First-principles data

GaP (F-43m), manganese on the gallium sublattice at the P-core 30° Shockley partial dislocation, Burgers vector 1/6⟨112⟩, line along ⟨110⟩, glide plane (111), core structure: glide set, with its core atoms paired along the line, one defect per 15.4 Å of line by HSE06 on r2SCAN geometries (remark: not checked against measurements) → lowest-formation-energy charge state in the dislocation core, EF at midgap -1 e, most stable charge state in the bulk with the Fermi level at mid-gap -1 e, (0/-1) transition level above the bulk valence band maximum for the defect in bulk material 0.23 eV